| Formula | Symmetry | Case | Functional | Remark | ΔE_sub [eV] |
|---|---|---|---|---|---|
| Cu₂PtCo | P4mm | point defect Al_Pt, 1 in every 8 substituted | PBEsol | - | -1.2 |
| AlMgB₄ | P6/mmm | point defect In_Mg, 1 in every 4 substituted | PBEsol | doubtful | 2.3 |